Computed values

* O vacancy in low-density a-InGaZnO4 (density 5.24 g/cm³), structure 2, 168 atoms per cell, E_F = E_C, μ = ½E(O2): HSE06 (remark: a learned potential made the glass; not checked against measurements) formation plus migration energy for long-range diffusion, from the lowest-energy site, charge state +2 3.78 eV
* gas-phase dissociative ionization e⁻ + CuH(acac) → Cu(acac)⁺ + H + 2 e⁻, acac: acetylacetonato: r2SCAN-D4//ωB97X-D3(BJ) (remark: not checked against measurements) minimum energy thermochemically required for the reaction at 0 K 9.51 eV
* zirconium dioxide (space group Pca21, #29), Cd_Zr center, Δμ_i = 0 for all elements, relative to the elemental phases: HSE06 (remark: a hybrid suits this metal reservoir poorly; not checked against measurements) E_form (E_F at midgap) 7.84 eV, energetically most favorable charge state, Fermi level halfway between VBM and CBM -2 e, defect formation energy at the valence band maximum (q = 0) 10.95 eV, defect formation energy at the valence band maximum (q = -2) 13.37 eV
* single Ru adatom on 1.5% biaxially tensile-strained Mo(110): r2SCAN+rVV10 shortest interatomic distance to Mo at the top of the lowest hopping barrier 2.32 Å, z_TS − z_top(clean) for the lowest-barrier hop 1.78 Å, q_Bader(TS), lowest-barrier hop -0.57 e, absolute Hirshfeld spin moment of the adatom at the saddle point of the easiest hop 0.36 μ_B
* Ir(111) (clean surface), ordered monolayer of the phosphonic acid C8H19O3P (R-PO(OH)2 → RPO3H* + ½ H2, R = octyl), 1-molecule cell, 5.24 molecules/nm²: rev-vdW-DF2 (remark: not checked against measurements; a thicker slab probably binds a little more strongly) reaction energy per molecule relative to the uncoated surface and gas-phase molecules (negative = favorable) -1.80 eV, monolayer formation energy per unit area from the uncoated surface and the gas (negative if favourable) -9.4 eV/nm²
* silicon (space group Fd-3m, #227), Bi on Si's site at the 30° Shockley partial, Burgers vector 1/6⟨112⟩, line along ⟨110⟩, glide plane (111), core structure: glide set, with its core atoms paired along the line, one defect per 15.4 Å of line: r2SCAN distance between Bi and its closest neighboring atom at the core, charge +1 2.61 Å, Löwdin atomic charge of Bi at the dislocation core (defect charge state +1) 0.29 e, distance r from the core center, most stable site, charge state +1 3.3 Å, excess Voronoi volume, in the undecorated dislocation core, of the lowest-energy site for defect charge +1 5.3 %
* bare (110) face of NiAl, surface Al atom (bonded to 6 Ni and 2 Al, and to F of the adsorbate; 0.2 Å above the adsorbate-free surface's top heavy atom; one of 2 alike) beside intact adsorbed SiF4, 1.08 nm⁻² coverage: PBEsol ΔSCF on r2SCAN+rVV10 geometries (remark: its lab check passed, but had no case like this; partly dissociated, with a bond stretched by over 18%; its calibration, in a metal, may not carry over) aluminum 2p3/2 electron binding energy below the Fermi level after calibration against a single experimental peak 73.04 eV
* Cd single atom on pristine 1H-phase MoTe2 monolayer, free-standing: rev-vdW-DF2 on r2SCAN+rVV10 geometries (remark: the same calculation in r2SCAN+rVV10 missed its lab check) E_b at the lowest-energy site, relative to the free atom (positive = bound) 0.17 eV, energy of the transition state for crossing the sheet, with the free atom as zero 2.90 eV
* amorphous Si3N4 with 4.3 NH2 and 4.3 NH per 100 Å² of surface, reaction Mo(NtBu)2(NMe2)2 → MoC12H30N4* (in which the surface's N-Si bond parts; Mo(NtBu)2(NMe2)2 = bis(tert-butylimido)bis(dimethylamido)molybdenum), in-plane cell area 2.33 nm²: r2SCAN+rVV10 (remark: one patch of a glass that a learned potential made; the slab has a lower form) Bader charge of the reacting Si atom at the transition state 3.08 e
* magnesium-doped wurtzite ZnO (50% of cation sites), fully relaxed Zn24Mg24O48 supercell, one special quasi-random structure: LDA (remark: not checked against measurements) lattice constant a 3.215 Å, lattice constant c 5.093 Å
* a-MoO3 with 4.1 OH/nm² (Mo native oxide model), reaction O-H* + HfCl4 → O-HfCl3* + HCl at a full inhibitor layer of (dimethylamino)trimethylsilane (bound by SiMe3(NMe2) + H* → SiC3H9* + C2H7N; 2.7 per nm²), in-plane cell area 1.46 nm²: optB88-vdW//r2SCAN+rVV10 (remark: not checked against measurements; a surface atom is drawn up, over an unknown barrier; from a constrained structure, not a true saddle; one patch of a glass that a learned potential made; the products lie above the transition state) ΔE_TS (vs. separated reactants) -0.48 eV, ΔE‡ shift of the TS level by the inhibitor (inhibited − uninhibited, best site on each) 0.18 eV
* amorphous Al2O3 on amorphous InGaZnO4, O atom (bonded to 1 Ga at 1.97 Å, 1 Zn at 2.09 Å and 2 In at 2.11 to 2.45 Å; 1.2 Å from the defect's centre; 6.8 Å into the amorphous InGaZnO4 from the interface) at an O vacancy (charge +2; 6.4 Å into the amorphous InGaZnO4 from the interface) in a stack: HSE06 (remark: one small model of the interface; includes a wider rearrangement of the stack; atoms move off their sites; the defect has rebonded away from its first site) O IAO charge (ground state) -0.90 e